Calculated properties

Calculations on the neutral As self-interstitial in Ga4PAs3 [Pm, #6] (32-atom cell) with GGA-PBEsol yield a maximum change in position of a host atom of 1.871 Å.

With r²SCAN+D3(BJ), we obtain for Mg4Se2IBr3 [Cm, #8] (remark: doubtful) an electron effective mass m* of 0.42 m0.

With HSE, we obtain for the (0 0 1) facet of wolframite-type gallium niobate (12.4 Å film) a calculated energy gap of 4.29 eV.

With GGA-PBEsol, we obtain for Ge3Sn3Si2 [Cm, #8] a mixing energy relative to Ge3Si5 and Ge3Sn5 in the I-42m structure of 36.71 meV per atom.

With vdW-DF-cx, we obtain for Mg3La2YZn6In3 [F222, #22] a calculated energy gap of 0.00 eV.

Calculations on a Zr substitutional on Ta in Ta2Au [Fmmm, #69] (5.56% Zr) with r²SCAN+SOC yield a N(E) within ~0.4 eV of EF of 0.646 states/eV per atom.

With DD-r²SCANH, we obtain for a Sb substitutional on Mg (site 1 of 3) in Mg3MoO6 [R3, #146] (1 in 21) (remark: doubtful) a calculated maximum gap around the Fermi energy of 2.694 eV.

With r²SCAN+rVV10, we obtain for a neutral Ta-on-Mo antisite in TaMoS3Se [P-3m1] (36-atom cell, from the pure elements) a formation enthalpy of -0.86 eV.

With optB88-vdW, we obtain for a Na substitutional on Sn in Au5Sn [R32, #155] (1 in 4) (remark: doubtful: it includes the strain energy of another functional's geometry) a ΔE_sub of -0.91 eV.

Calculations on the (0 1 0) facet of Ga3Al3Sb2PAs3 [Cm, #8] (12.3 Å film) with HLE16 yield a calculated smallest direct gap of 1.752 eV.

With mTASK, we obtain for a Bi substitutional on Ti (site 1 of 2) in La2Ti2SiO9 [C2/m, #12] (1 in 4) a calculated ε(lowest unoccupied) − ε(highest occupied) of 0.000 eV.

Calculations on YZn2Ga2 [I4/mmm] with GGA-PBEsol yield a c44 of 50.99 GPa and a Poisson's ratio νH in the Hill approximation of 0.287.

Calculations on a Fe substitutional on Sn in SrSnO3 (strontium stannate) [Imma, #74] (1 in 6) with r²SCAN yield a cell spin magnetic moment of 4 μ_B and a largest single-site spin moment (m_max) of 3.425 μ_B.

With HSE, we obtain for the (1 0 0) facet of SrPdZnSn2 [P4/nmm, #129] (6.8 Å film) (remark: doubtful: it includes the strain energy of another functional's geometry) a surface energy σ of 0.84 J m-2.

With SG4, we obtain for Nb2AgF12 [P-1, #2] a N(E) within ~0.4 eV of EF of 0.208 states/eV per atom.

Calculations on a neutral vacant I site in LiH2SeI [Pmma, #51] (40-atom cell) with mBJ yield a calculated maximum gap around the Fermi energy of 1.946 eV and a calculated ε(lowest unoccupied) − ε(highest occupied) of 1.214 eV.

Calculations on a Mg substitutional on Ca in SrCaSi4 [I-4m2, #119] (1 in 5) with HSE yield a N(E) within ~0.4 eV of EF of 0.248 states/eV per atom.

Calculations on Hg substituting for Ga (4-fold site) in Sr2ZnGa3Al4 [P-4m2] (1 in 12) with r²SCAN yield a N(E) within ~0.4 eV of EF of 0.242 states/eV per atom.

Calculations on the (1 0 0) facet of ZrTiSb2 [P21, #4] (11.0 Å film) with r²SCAN+SOC yield a N(E) within ~0.2 eV of EF of 0.594 states/eV per atom.

Calculations on the (0 0 1) facet of CdAs2 (cadmium diarsenide) [P21/c, #14] (12.3 Å film) with HSE yield a calculated energy gap of 0.61 eV. Experimentally, bulk CdAs2 (tetragonal, I4122) has a band gap of 1.0 eV.

Calculations on Zr3MoHf2Ta2C4N4 [C2/m, #12] with PET-MAD-S 1.6 (machine-learned potential) yield a bulk elastic modulus of 232 GPa.

Calculations on a neutral vacant Sr site in Sr2PtH4 [I4/mmm, #139] (35-atom cell, from the pure elements) with DFT-LDA (remark: doubtful: it includes the strain energy of another functional's geometry) yield a formation enthalpy of 5.38 eV.

With SevenNet-l3i5 (machine-learned potential), we obtain for the (1 0 0) facet of Sr2CuO2ClI [I4mm, #107] (9.9 Å film) a surface energy σ of 0.64 J m-2.

Calculations on SbAs2Se6 [C2/c] with HSE yield a N(E) within ~0.4 eV of EF of 0.258 states/eV per atom.